{"formula": "ordered PbHf0.5Zr0.5O3", "sg": "P4mm", "case": "+1.6% biaxial strain parallel to (110)", "xc": "PBEsol", "average volume per atom [Å3/atom]": 15}
{"formula": "ZrVCN", "sg": "P4/mmm", "xc": "PBE", "remark": "doubtful", "average volume per atom [Å3/atom]": 11}
{"formula": "Pd5NiGe3", "sg": "Amm2", "xc": "MACE-MPA-0 (machine-learned potential)", "ΔEf [eV atom⁻¹]": -0.5}
{"formula": "SnTiBiLiO6", "sg": "R3", "case": "+0.75% axial strain in the [11-20] direction", "xc": "r2SCAN", "remark": "doubtful", "conduction-band effective mass [mₑ]": 2.75}
{"formula": "Co5Ru", "sg": "P2/m", "case": "+1% axial strain in the [010] direction", "xc": "LDA", "density of states within about 0.2 eV of the Fermi energy [states/eV per atom]": 1.591, "DOS spin polarization near EF [%]": -28.94, "largest atomic spin magnetic moment [Bohr magnetons]": 1.611}
{"formula": "ordered Ba0.5Sr0.5MnO3", "sg": "P-6m2", "case": "-1.2% axial strain in the [1-100] direction", "xc": "rSCAN", "remark": "not the ground state", "calculated VBM–CBM gap [eV]": 1.1}
{"formula": "NbHf2TiO8", "sg": "Cmm2", "xc": "PBEsol", "remark": "doubtful", "density of states within about 0.4 eV of the Fermi energy [states/eV per atom]": 0.325, "DOS spin polarization near EF [%]": 54.00}
{"formula": "MoNb2N3", "sg": "P-6m2", "xc": "r2SCAN", "average volume per atom [Å3/atom]": 11}
{"formula": "InGaZnO4", "sg": "R3m", "case": "+1.2% biaxial strain in the (0001) plane", "xc": "PET-OMat-S (machine-learned potential)", "average volume per atom [Å3/atom]": 12}
{"formula": "Zn3YPAs2", "sg": "P-6m2", "case": "+2.25% biaxial strain parallel to (11-20)", "xc": "HSE06@PBE", "calculated direct band gap [eV]": 1.481}
{"formula": "WRe3B8", "sg": "Imm2", "case": "+2.4% biaxial strain in the (001) plane", "xc": "PBEsol", "lattice parameter along the a axis [Å]": 2.960, "unit-cell parameter b [Å]": 15.41, "c-axis length [Å]": 4.956, "calculated density [g/cc]": 12.18, "average nearest-neighbour interatomic distance [Å]": 1.966, "shortest Re nearest-neighbour distance [Å]": 2.263}
{"formula": "PbZrBa2O6", "sg": "P4/mmm", "xc": "PBE", "average volume per atom [Å3/atom]": 16}
{"formula": "ordered AlTe0.25Se0.5S0.25", "sg": "P3m1", "case": "constrained to the Ga4TeSe2S lattice", "xc": "PET-MAD-S 1.6+D3(BJ) (machine-learned potential)", "lowest zone-center optical phonon frequency (negative if imaginary) [cm^-1]": 24.56}
{"formula": "Nb3VC2", "sg": "P3m1", "case": "+4.5% shear strain between [1-100] and [11-20]", "xc": "PBEsol", "calculated VBM–CBM gap [eV]": 0.0}
{"formula": "ZnCuCdTe3", "sg": "Imm2", "case": "-0.5% axial strain in the [010] direction", "xc": "PBEsol", "longest Cd–neighbour distance in the first coordination sphere [Å]": 2.790, "average Poisson strain [%]": 0.182}
{"formula": "carbon", "sg": "Fd-3m", "xc": "PBE+D4", "reciprocal of the direction-averaged inverse hole effective mass [mₑ]": 0.345, "measured": "hole mass 1.1 m_e (diamond, 300 K)"}